| crystal | space group | system | theory | remark | result |
|---|---|---|---|---|---|
| UO2F2 | R-3m | electrons in the conduction band | r²SCAN + spin-orbit coupling | The electrons are so heavy that they may hop rather than move in bands, which the calculation assumes | (PF/τ)_max (300 K) 9.1 ×10¹⁰ W/(m K² s); (PF/τ)_max (600 K) 8.7 ×10¹⁰ W/(m K² s); (PF/τ)_max (900 K) 7.2 ×10¹⁰ W/(m K² s) |
| CuCrO2 | P63/mmc | - | r²SCAN+U | - | square root of the c-axis mean-square displacement (MSD) of Cu at 298 K 0.058 Å; square root of the mean-square displacement (MSD) of Cu along an axis normal to c at 298 K 0.115 Å; square root of the c-axis mean-square displacement (MSD) of Cr at 298 K 0.061 Å; square root of the mean-square displacement (MSD) of Cr along an axis normal to c at 298 K 0.058 Å; square root of the c-axis mean-square displacement (MSD) of O at 298 K 0.062 Å; square root of the mean-square displacement (MSD) of O along an axis normal to c at 298 K 0.071 Å |